Computed values

With PBEsol on rescaled r2SCAN geometries, we obtain for S bound to the Al vacancy in Al3Ru2 (space group I4/mmm) (the lowest of the inequivalent Al sites, S next to 4 Ru and 5 Al) (remark: not checked against measurements) an interstitial S–vacancy binding energy without zero-point correction (positive = attractive) of 4.80 eV and an energy released when the vacancy captures an interstitial S atom (positive if exothermic, with r²SCAN zero-point correction) of 4.82 eV.
Calculations on S bound to the Mo vacancy in CMo2 (space group Pbcn) (S next to 4 Mo and 2 C, host C displaced off the lattice sites) with PBEsol on rescaled r2SCAN geometries (remark: not checked against measurements; the lowest interstitial has a host atom off its site, which may take a high barrier to reach; in the undisturbed crystal it would dissolve less, bind to vacancies more strongly and perhaps move faster) yield an interstitial S–vacancy binding energy without zero-point correction (positive = attractive) of 3.06 eV and an energy released when the vacancy captures an interstitial S atom (positive if exothermic, with r²SCAN zero-point correction) of 3.08 eV.